First-principles data

When trigonal Ga6P5As [P3m1] (sheared by +6.75% between the [0001] and [1-100] axes) is calculated with DFT-r2SCAN, the mean distance to the nearest neighbour is 2.358 Å, the shortest distance from Ga to its first shell of neighbours is 2.351 Å and the longest distance from Ga to its first shell of neighbours is 2.455 Å.

When tetragonal CdTl2GeTe4 [I-42m] (-2% strain applied along the [001] axis) is calculated with PET-MAD-S 1.6 (machine-learned potential) (remark: without LO-TO splitting), the highest zone-center phonon frequency is 218 cm⁻¹.

When MgZnO2 [Cmmm] is calculated with TPSS (remark: doubtful: it includes the strain energy of another functional's geometry), the formation energy is -2.05 eV per atom.

When α2-GaTi3 is calculated with DFT-PBEsol, the lowest optical phonon at the zone centre (negative if imaginary) is 133.4 cm⁻¹.